DFT results

crystal, symmetry, theory, result
Ni5In, "Cmmm, No. 65", r2SCAN meta-GGA, shear modulus 76.8 GPa; Young's modulus 202 GPa; Poisson ratio 0.31; density 9.46 g/cm³; hydrostatic bulk modulus 181 GPa; universal anisotropy index 0.98
ScZrAsP, "P4/mmm, No. 123", r2SCAN meta-GGA, wavelength (dip in reflectance) 620 nm; reflectance (dip in reflectance) 34 %
La2MgRuO6, "R-3, No. 148", r2SCAN meta-GGA, gap slope with pressure -2.5 meV/GPa; theoretical gap slope with log volume 0.42 eV; theoretical least direct gap slope with log volume -0.07 eV; log moment slope with log volume 0.06; hydrostatic bulk modulus 166 GPa
Cs3TcN3, "C2/m, No. 12", r2SCAN+rVV10, volume 24.3 Å³ per atom
Ba3Al2P4, C2/c, r2SCAN+rVV10, formation energy -1.18 eV per atom
Rb2KYCl6, "P21/c, No. 14", r2SCAN+rVV10 shifted to the HSE06 gap, onset of direct absorption at 1 per μm 6.94 eV; theoretical onset above band gap 0.08 eV; onset of direct absorption at 10 per μm 7.05 eV; direct absorption at 589 nm 0.00 per μm; efficiency of an ideal solar cell 0.5 μm thick by direct absorption 0.0 %
Cu3RhO6, "R3, No. 146", r2SCAN meta-GGA, hole mass (in the ab plane) 2.1 m_e; hole mass (along c) 1.4 m_e
V4Mn3Ga, "Pmmm, No. 47", r2SCAN meta-GGA, elastic constant (C44) 61.9 GPa; elastic constant (C55) 89.9 GPa; elastic constant (C66) 95.8 GPa